r²SCAN+rVV10 run on Y2GeO5 (Cmc21), biaxially strained by -1% in the (001) plane finished: computed lowest direct bandgap = 2.962 eV
LMBJ run on LuOF (Pnma) finished: computed lowest direct bandgap = 8.053 eV
HISS+SOC run on CaSiTeO6 (P312) finished: computed lowest direct bandgap = 6.735 eV
PBEsol+D3(BJ) run on kesterite Cu2ZnSnS4 finished: computed lowest direct bandgap = 0.212 eV